Calculated properties

F-covered AlN(0001) (3 F per 4 topmost Al), surface Al atom (bonded to 3 N; 2.1 Å below the adsorbate-free surface's top heavy atom) beside intact adsorbed pyridine, at a coverage of 1.00/nm² by HSE06 ΔSCF on r2SCAN+rVV10 geometries (remark: its lab check passed, but had no case like this; the slab has an unscreened polarization field; the slab's own field lowers the top's lines by roughly 0.55 eV against the substrate's; its calibration, in a metal, may not carry over; a bond of the surface opens) → core-level Al 2p3/2 binding energy (from the vacuum level of the adsorbate-free surface, calibrated to one measured line) 80.65 eV
adsorbate-free wurtzite-type ZnO(10-10), Al atom (in CH3Al; bonded to C, and to 3 O of the surface) of the adsorbed product of the step AlMe2* → AlMe* + Me* (earlier: AlMe3 monomer dissociates at its bond to Me), at a coverage of 0.75/nm² by HSE06 ΔSCF on r2SCAN+rVV10 geometries (remark: its lab check passed, but had no case like this; its calibration, in a metal, may not carry over; the product may have lower forms) → core-level Al 2p3/2 binding energy (from the vacuum level of the adsorbate-free surface, calibrated to one measured line) 78.30 eV
hydroxyl-covered monoclinic HfO2(-111) with OH densities of 2.3 nm⁻² (terminal) and 2.3 nm⁻² (bridging), Al atom (in C2H6Al; bonded to 2 C, and to 2 O of the surface) of the adsorbed product of the step O-H* + AlMe3 → O-AlMe2* + CH4, at a coverage of 0.76/nm² by PBEsol ΔSCF on r2SCAN+rVV10 geometries (remark: its lab check passed, but had no case like this; its calibration, in a metal, may not carry over; the product may have lower forms) → core-level Al 2p3/2 binding energy (from the vacuum level of the adsorbate-free surface, calibrated to one measured line) 77.96 eV
H/Si0.5Ge0.5(100)-(2×1) with two H per dimer, one on each atom, Al atom (in AlCl2; bonded to 2 Cl, and to Si of the surface) of the adsorbed product of the step Si-H* + AlCl3 → Si-AlCl2* + HCl, at a coverage of 0.82/nm² by r2SCAN ΔSCF on r2SCAN+rVV10 geometries (remark: its lab check passed, but had no case like this; one random arrangement of the alloy; its calibration, in a metal, may not carry over; the product may have lower forms) → core-level Al 2p3/2 binding energy (from the vacuum level of the adsorbate-free surface, calibrated to one measured line) 79.29 eV
bare Al(111), surface Al atom (bonded to 9 Al, and to O of the adsorbate; 0.2 Å above the adsorbate-free surface's top heavy atom; one of 2 alike) beside intact adsorbed hexafluoroacetylacetone (enol), coverage 0.91 per nm² by PBEsol ΔSCF on r2SCAN+rVV10 geometries (remark: its lab check passed, but had no case like this) → core-level Al 2p3/2 binding energy (from the Fermi level, calibrated to one measured line) 72.97 eV, core-level Al 2p3/2 binding-energy shift (relative to the substrate's own line) 0.33 eV
pristine Co(0001), Al atom (in C2H6Al; bonded to 2 C, and to 3 Co of the surface) of the adsorbed product of the step AlHMe2 → AlMe2* + H*, at a coverage of 1.19/nm² by r2SCAN ΔSCF on r2SCAN+rVV10 geometries (remark: its lab check passed, but had no case like this; its calibration, in a metal, may not carry over; the product may have lower forms) → core-level Al 2p3/2 binding energy (from the Fermi level, calibrated to one measured line) 72.31 eV
clean amorphous Al2O3, surface Al atom (bonded to 3 O, and to Cl of the adsorbate; 0.2 Å below the adsorbate-free surface's top heavy atom) beside intact adsorbed AlCl3, at a coverage of 0.90/nm² by r2SCAN ΔSCF on r2SCAN+rVV10 geometries (remark: its lab check passed, but had no case like this; one small patch, and a learned potential made the glass; partly dissociated, with a bond stretched by over 18%; its calibration, in a metal, may not carry over; a bond of the surface opens) → core-level Al 2p3/2 binding energy (from the vacuum level of the adsorbate-free surface, calibrated to one measured line) 80.47 eV
bare NiAl(110), surface Al atom (bonded to 6 Ni and 2 Al, and to O of the adsorbate; 0.2 Å above the adsorbate-free surface's top heavy atom) beside intact adsorbed WOCl4, coverage 1.08 per nm² by PBEsol ΔSCF on r2SCAN+rVV10 geometries (remark: its lab check passed, but had no case like this; partly dissociated, with a bond stretched by over 18%; its calibration, in a metal, may not carry over) → core-level Al 2p3/2 binding energy (from the Fermi level, calibrated to one measured line) 72.89 eV